Simulation summary

Formula & Space group & Method & Result \\
\hline
Mg2Cd2HgSSe4 & Pm, No. 6 & DFT-HSE06 & median energy of optical transitions 6.247 eV \\
Au2CuAgS8 & P2, No. 3 & DFT-HSE06 & median energy of optical transitions 3.732 eV; alloy formation enthalpy from the P2/c parent compounds AuAgS4 and AuCuS4 13.16 meV atom⁻¹ \\